Calculated properties

At the DFT-PBEsol level, PdRu3Si4 (space group Amm2) shows a calculated band gap Eg of 0.00 eV. According to PBE+D3(BJ), Ga2B4N3P3 (space group Cm) (remark: doubtful: it includes the strain energy of another functional's geometry) has a formation energy per atom of -0.25 eV per atom.